SrAl2SnO6 [R32, no. 155] / r2SCAN / density 5.686 g/cm³ / mean distance to the nearest neighbour 1.961 Å / lattice constant a 5.259 Å / lattice constant c 13.03 Å / mean distance from the Sn site to its 3 nearest neighbours 2.040 Å
copper indium oxide (CuInO2) [P4mm, no. 99] / PBE+D3(BJ) / density 7.191 g/cm³ / mean distance to the nearest neighbour 2.074 Å / lattice constant a 3.958 Å / lattice constant c 3.100 Å / mean distance from the Cu site to its 4 nearest neighbours 1.986 Å
ordered Hg0.5Cd0.5Te [P-4m2, no. 115] / PBE / density 6.495 g/cm³ / mean distance to the nearest neighbour 2.863 Å / lattice constant a 4.688 Å / lattice constant c 6.610 Å / mean distance from the Cd site to its 4 nearest neighbours 2.859 Å
bcc indium / PBEsol / density 7.372 g/cm³ / mean distance to the nearest neighbour 3.227 Å / lattice constant a 3.726 Å / mean distance from the In site to its 8 nearest neighbours 3.227 Å [experiment: In (tetragonal, I4/mmm): density 7.29 g/cm³ (calculated from X-ray cell)]
AuAgSn2 [P-3m1, no. 164] / PBE / density 9.421 g/cm³ / mean distance to the nearest neighbour 2.854 Å / lattice constant a 4.415 Å / lattice constant c 5.662 Å / mean distance from the Ag site to its 8 nearest neighbours 2.925 Å
TiPtSe4 [P2/m] / PBE+D3(BJ) / density 7.452 g/cm³ / mean distance to the nearest neighbour 2.539 Å / lattice constant a 5.658 Å / lattice constant b 3.642 Å / lattice constant c 6.045 Å / β of the conventional cell 91.64 °
ordered In0.25Ga0.5Al0.25As [R3m, no. 160] / r2SCAN / density 4.986 g/cm³ / mean distance to the nearest neighbour 2.480 Å / lattice constant a 4.085 Å / lattice constant c 80.33 Å / mean distance from the As site to its 4 nearest neighbours 2.506 Å
ordered Ge0.5Si0.5Sb [R3m, no. 160] / PBE+D3(BJ) / density 4.567 g/cm³ / mean distance to the nearest neighbour 2.613 Å / lattice constant a 4.039 Å / lattice constant c 26.57 Å / mean distance from the Ge site to its 3 nearest neighbours 2.686 Å
B20 nickel monosilicide, +2% [001] uniaxial strain / PBEsol / density 6.438 g/cm³ / mean distance to the nearest neighbour 2.345 Å / shortest distance from Si to its first shell of neighbours 2.345 Å / longest distance from Si to its first shell of neighbours 2.443 Å / mean transverse strain -0.818 % [experiment: unstrained NiSi (Pnma): density 5.92 g/cm³]
defect chalcopyrite zinc thiogallate / PBEsol / density 3.833 g/cm³ / mean distance to the nearest neighbour 2.308 Å / lattice constant a 5.270 Å / lattice constant c 10.39 Å / mean distance from the Zn site to its 4 nearest neighbours 2.327 Å [experiment: density 3.8 g/cm³ (thiogallate), a = 5.274, c = 10.44 Å (thiogallate)]
ordered In0.5Ga0.5S [R3m, no. 160] / PBE+D3(BJ) / density 4.368 g/cm³ / mean distance to the nearest neighbour 2.441 Å / lattice constant a 3.723 Å / lattice constant c 23.63 Å / mean distance from the S site to its 3 nearest neighbours 2.441 Å
Co3Ni4Fe [P2/m] / PBE / density 8.829 g/cm³ / mean distance to the nearest neighbour 2.489 Å / lattice constant a 4.325 Å / lattice constant b 4.988 Å / lattice constant c 4.330 Å / β of the conventional cell 109.8 °
PbZrCl6 [Pmma, no. 51] / rVV10 / density 3.811 g/cm³ / mean distance to the nearest neighbour 2.689 Å / lattice constant a 6.580 Å / lattice constant b 10.76 Å / lattice constant c 6.291 Å / mean distance from the Zr site to its 6 nearest neighbours 2.565 Å
cubic perovskite potassium nickel trifluoride, -1.2% [110] uniaxial strain / PBE / density 3.873 g/cm³ / mean distance to the nearest neighbour 2.185 Å / shortest distance from K to its first shell of neighbours 2.832 Å / longest distance from K to its first shell of neighbours 2.882 Å / mean transverse strain 0.381 % [experiment: unstrained KNiF3 (perovskite, Pm-3m): density 3.99 g/cm³]
Li2Mn3TaO8 [C2/m, no. 12] / PBE / density 5.208 g/cm³ / mean distance to the nearest neighbour 1.927 Å / lattice constant a 10.09 Å / lattice constant b 6.146 Å / lattice constant c 6.162 Å / β of the conventional cell 125.5 °
DyPtBi [F-43m, no. 216], -1.5% equibiaxial strain in (001) / PBE / density 12.24 g/cm³ / mean distance to the nearest neighbour 2.923 Å / shortest distance from Dy to its first shell of neighbours 2.923 Å / longest distance from Dy to its first shell of neighbours 2.923 Å / strain normal to the (001) plane 1.667 %